Simulation summary

BiInTeS2 (Pm)
functional: r2SCAN+D3(BJ)
formation energy per atom: -0.48 eV atom⁻¹

MgHfZrPd (P4mm), (110) surface, 9.2 Å film
functional: HISS
density of states within about 0.2 eV of the Fermi energy: 0.595 states/eV per atom

GaAl2Sb3 (Cc), (010) surface, 13.0 Å film
functional: r2SCAN+D4
ionisation energy: 4.96 eV

L21 AlCu₂Mn
functional: PBEsol
magnetic moment: 0.86 μB/atom
measured: saturation moment per atom = 1.03 μB (L21, spontaneous magnetisation at 4.2 or 5 K)

orthorhombic ordered Ti₂PdSi₁.₅Ge₀.₅ (Amm2, #38)
functional: PBEsol
volume: 14.7 Å³ per atom

B₂Gd, (11-20)-cut slab, about 8 Å thick, with Sc for the outermost Gd
functional: HISS
magnetic moment: 1.44 μB/atom

cubic AgAuSn (F-43m, #216), neutral Au-on-Sn antisite defect, 24-atom cell
functional: r2SCAN
average nearest-neighbor outward relaxation at the defect site: 0.042 angstrom
largest displacement of a host atom: 0.088 angstrom

hexagonal AuC₂Nb₄Si (P-6m2, #187), N substitutional on C, 1 in 8
functional: HSE12s
density of states within about 0.4 eV of the Fermi energy: 0.380 states/eV per atom

monoclinic AlCu₂S₃ (Cm, #8)
functional: r2SCAN
density of states within about 0.4 eV of the Fermi energy: 0.532 states/eV per atom

monoclinic AgF₁₁FeZr₂ (C2/m, #12), Sc substitutional on Zr, 1 in 4
functional: PBEsol
substitutional energy: -0.32 eV

orthorhombic CoIr₂Mo (Cmcm, #63), neutral Co-on-Ir antisite defect, 32-atom cell, from the pure elements
functional: PBEsol
formation energy: 0.43 eV

(010) orthorhombic In₂IrLa surface (Cmcm, #63), 15.3 Å film
functional: PBEsol
density of states within about 0.2 eV of the Fermi energy: 0.556 states/eV per atom

orthorhombic MnN₄PZn₂ (Fmm2, #42), In substitutional on Zn, 1 in 8
functional: r2SCAN+rVV10
substitutional energy: 0.49 eV

triclinic ordered HfPtZn₀.₅Cd₀.₅ (P-1, #2)
functional: PET-OMat-S (machine-learned potential)
volume: 18.2 Å³ per atom

(100) tetragonal FeGe₂MnY surface (I-4m2, #119), 3.9 Å film
functional: r2SCAN
surface energy: 1.51 J/m2

triclinic ordered Pb₂CdO₂Br₁.₅Cl₀.₅ (P1, #1)
functional: B3PW91
calculated band gap E_g: 3.55 eV